Within LDA against the same structure relaxed again, cubic MgTe (#223) (compare: structure) is found to have a relative energy ΔE_LDA with respect to the trial's reported lower-energy structure of 116 meV per atom. Within LDA against the same structure relaxed again, CeCoB4 (Pbam) (compare: structure) is found to have a relative energy ΔE_LDA with respect to the trial's reported lower-energy structure of 57 meV per atom. AlB2-type Ni2Th (compare: structure) was studied in LDA against the same structure, where its relative energy ΔE_LDA with respect to the trial's reported lower-energy structure equals 43 meV per atom.